free-standing β-Ga2O3 (-201) slab (C2/m phase) with 4 cation layers, Miller indices referred to a 12.2 × 3.0 × 5.8 Å cell, clean surface | r2SCAN+rVV10 (remark: not checked against measurements; the film left that phase as it relaxed, and what it became depends on the search) | excess stress per surface in the direction of the 3.04 Å cell edge (positive values tensile) -2.81 N/m | surface excess stress per side of the slab, at right angles to the 3.04 Å cell axis (negative if compressive) -2.34 N/m | excess shear stress per face along the 3.04 Å cell edge (absolute value) 0.01 N/m